First-principles data

rhombohedral Pb₃Bi₂Te₂Se₄ (space group R3̄m, rhombohedral)
functional: r2SCAN+rVV10
net magnetization: 0.00 Bohr magnetons per atom

cubic Rb₂MnI₆ (space group Fm3̄m, cubic)
functional: DFT (PBE)
net magnetization: 0.00 Bohr magnetons per atom

monoclinic CsLuCl₄ (space group P2/c, monoclinic)
functional: DFT (PBE)
net magnetization: 0.00 Bohr magnetons per atom

trigonal Li₃Cr₃V₂S₈ (space group P3̄m1, trigonal)
functional: r2SCAN meta-GGA
net magnetization: 0.56 Bohr magnetons per atom

α-NaAlO₂
functional: DFT (PBE)
net magnetization: 0.00 Bohr magnetons per atom

tetragonal PrRu₂In₂B (space group P4/mmm, tetragonal)
functional: DFT (PBE)
remark: 4f moments left out
net magnetization: 0.00 Bohr magnetons per atom

tetragonal BaCu₂As₄ (space group I4/mmm, tetragonal)
functional: r2SCAN+rVV10
net magnetization: 0.00 Bohr magnetons per atom

cubic KAu (space group Fm3̄m, cubic)
functional: DFT (PBE)
net magnetization: 0.00 Bohr magnetons per atom

monoclinic Cs₂C₃O₇ (space group P2₁, monoclinic)
functional: r2SCAN meta-GGA
net magnetization: 0.00 Bohr magnetons per atom

NaAgBr4 (space group P21/c)
functional: HSEsol
net magnetization: 0.00 Bohr magnetons per atom

Rb3AlSb2 (space group Ibam)
functional: r2SCAN+rVV10
net magnetization: 0.00 Bohr magnetons per atom

monoclinic ZrCr₂H (space group C2/m, monoclinic)
functional: DFT (PBE)
net magnetization: 0.00 Bohr magnetons per atom